When SnTiS2Te2 in Imm2 is calculated with r²SCAN, the volume is 28.2 Å3/atom.